Relaxed structures from a DFT study of NbN (Fm-3m); under a constant hydrostatic pressure of 4 GPa, in tension along [100]

They can include metastable forms, forms that only their symmetry keeps from distorting, and reference structures, such as a clean host or a free molecule. Many lattices were held, and may come from another functional.

The crystal (NbN), relaxed in r2SCAN with its tensile strain held at 1% and its other strains free, under a hydrostatic pressure of 4 GPa:
{"group": "I4/mmm", "cell": {"a": 3.102, "c": 4.437}, "sites": [["N", "2b", 0, 0, 0.5], ["Nb", "2a", 0, 0, 0]]}

The crystal (NbN), relaxed in r2SCAN with its tensile strain held at 2.5% and its other strains free, under a hydrostatic pressure of 4 GPa:
{"group": "I4/mmm", "cell": {"a": 3.094, "c": 4.503}, "sites": [["N", "2b", 0, 0, 0.5], ["Nb", "2a", 0, 0, 0]]}

The crystal (NbN), relaxed in r2SCAN with its tensile strain held at 5% and its other strains free, under a hydrostatic pressure of 4 GPa:
{"group": "I4/mmm", "cell": {"a": 3.081, "c": 4.613}, "sites": [["N", "2b", 0, 0, 0.5], ["Nb", "2a", 0, 0, 0]]}

The crystal (NbN), relaxed in r2SCAN with its tensile strain held at 7.5% and its other strains free, under a hydrostatic pressure of 4 GPa:
{"group": "I4/mmm", "cell": {"a": 3.067, "c": 4.723}, "sites": [["N", "2b", 0, 0, 0.5], ["Nb", "2a", 0, 0, 0]]}

The crystal (NbN), relaxed in r2SCAN with its tensile strain held at 10% and its other strains free, under a hydrostatic pressure of 4 GPa:
{"group": "I4/mmm", "cell": {"a": 3.055, "c": 4.833}, "sites": [["N", "2b", 0, 0, 0.5], ["Nb", "2a", 0, 0, 0]]}

The crystal (NbN), relaxed in r2SCAN with its tensile strain held at 15% and its other strains free, under a hydrostatic pressure of 4 GPa:
{"group": "I4/mmm", "cell": {"a": 3.031, "c": 5.053}, "sites": [["N", "2b", 0, 0, 0.5], ["Nb", "2a", 0, 0, 0]]}

The crystal (NbN), relaxed in r2SCAN with its tensile strain held at 17.5% and its other strains free, under a hydrostatic pressure of 4 GPa:
{"group": "I4/mmm", "cell": {"a": 3.02, "c": 5.162}, "sites": [["N", "2b", 0, 0, 0.5], ["Nb", "2a", 0, 0, 0]]}

The crystal (NbN), relaxed in r2SCAN with its tensile strain held at 12.5% and its other strains free, under a hydrostatic pressure of 4 GPa:
{"group": "I4/mmm", "cell": {"a": 3.043, "c": 4.943}, "sites": [["N", "2b", 0, 0, 0.5], ["Nb", "2a", 0, 0, 0]]}

The crystal (NbN), relaxed in PBEsol with its tensile strain held at 1% and its other strains free, under a hydrostatic pressure of 4 GPa:
{"group": "I4/mmm", "cell": {"a": 3.081, "c": 4.407}, "sites": [["N", "2b", 0, 0, 0.5], ["Nb", "2a", 0, 0, 0]]}

The crystal (NbN), relaxed in PBEsol with its tensile strain held at 2.5% and its other strains free, under a hydrostatic pressure of 4 GPa:
{"group": "I4/mmm", "cell": {"a": 3.073, "c": 4.473}, "sites": [["N", "2b", 0, 0, 0.5], ["Nb", "2a", 0, 0, 0]]}

The crystal (NbN), relaxed in PBEsol with its tensile strain held at 5% and its other strains free, under a hydrostatic pressure of 4 GPa:
{"group": "I4/mmm", "cell": {"a": 3.061, "c": 4.582}, "sites": [["N", "2b", 0, 0, 0.5], ["Nb", "2a", 0, 0, 0]]}

The crystal (NbN), relaxed in PBEsol with its tensile strain held at 7.5% and its other strains free, under a hydrostatic pressure of 4 GPa:
{"group": "I4/mmm", "cell": {"a": 3.048, "c": 4.691}, "sites": [["N", "2b", 0, 0, 0.5], ["Nb", "2a", 0, 0, 0]]}

The crystal (NbN), relaxed in PBEsol with its tensile strain held at 10% and its other strains free, under a hydrostatic pressure of 4 GPa:
{"group": "I4/mmm", "cell": {"a": 3.036, "c": 4.8}, "sites": [["N", "2b", 0, 0, 0.5], ["Nb", "2a", 0, 0, 0]]}

The crystal (NbN), relaxed in PBEsol with its tensile strain held at 15% and its other strains free, under a hydrostatic pressure of 4 GPa:
{"group": "I4/mmm", "cell": {"a": 3.013, "c": 5.018}, "sites": [["N", "2b", 0, 0, 0.5], ["Nb", "2a", 0, 0, 0]]}

The crystal (NbN), relaxed in PBEsol with its tensile strain held at 17.5% and its other strains free, under a hydrostatic pressure of 4 GPa:
{"group": "I4/mmm", "cell": {"a": 3.003, "c": 5.127}, "sites": [["N", "2b", 0, 0, 0.5], ["Nb", "2a", 0, 0, 0]]}

The crystal (NbN), relaxed in PBEsol with its tensile strain held at 12.5% and its other strains free, under a hydrostatic pressure of 4 GPa:
{"group": "I4/mmm", "cell": {"a": 3.024, "c": 4.909}, "sites": [["N", "2b", 0, 0, 0.5], ["Nb", "2a", 0, 0, 0]]}

The crystal (NbN), relaxed in RPBE with its tensile strain held at 1% and its other strains free, under a hydrostatic pressure of 4 GPa:
{"group": "I4/mmm", "cell": {"a": 3.122, "c": 4.467}, "sites": [["N", "2b", 0, 0, 0.5], ["Nb", "2a", 0, 0, 0]]}

The crystal (NbN), relaxed in RPBE with its tensile strain held at 2.5% and its other strains free, under a hydrostatic pressure of 4 GPa:
{"group": "I4/mmm", "cell": {"a": 3.114, "c": 4.533}, "sites": [["N", "2b", 0, 0, 0.5], ["Nb", "2a", 0, 0, 0]]}

The crystal (NbN), relaxed in RPBE with its tensile strain held at 5% and its other strains free, under a hydrostatic pressure of 4 GPa:
{"group": "I4/mmm", "cell": {"a": 3.1, "c": 4.643}, "sites": [["N", "2b", 0, 0, 0.5], ["Nb", "2a", 0, 0, 0]]}

The crystal (NbN), relaxed in RPBE with its tensile strain held at 7.5% and its other strains free, under a hydrostatic pressure of 4 GPa:
{"group": "I4/mmm", "cell": {"a": 3.086, "c": 4.754}, "sites": [["N", "2b", 0, 0, 0.5], ["Nb", "2a", 0, 0, 0]]}

The crystal (NbN), relaxed in RPBE with its tensile strain held at 10% and its other strains free, under a hydrostatic pressure of 4 GPa:
{"group": "I4/mmm", "cell": {"a": 3.073, "c": 4.865}, "sites": [["N", "2b", 0, 0, 0.5], ["Nb", "2a", 0, 0, 0]]}

The crystal (NbN), relaxed in RPBE with its tensile strain held at 15% and its other strains free, under a hydrostatic pressure of 4 GPa:
{"group": "I4/mmm", "cell": {"a": 3.049, "c": 5.086}, "sites": [["N", "2b", 0, 0, 0.5], ["Nb", "2a", 0, 0, 0]]}

The crystal (NbN), relaxed in RPBE with its tensile strain held at 17.5% and its other strains free, under a hydrostatic pressure of 4 GPa:
{"group": "I4/mmm", "cell": {"a": 3.039, "c": 5.196}, "sites": [["N", "2b", 0, 0, 0.5], ["Nb", "2a", 0, 0, 0]]}

The crystal (NbN), relaxed in RPBE with its tensile strain held at 12.5% and its other strains free, under a hydrostatic pressure of 4 GPa:
{"group": "I4/mmm", "cell": {"a": 3.061, "c": 4.975}, "sites": [["N", "2b", 0, 0, 0.5], ["Nb", "2a", 0, 0, 0]]}
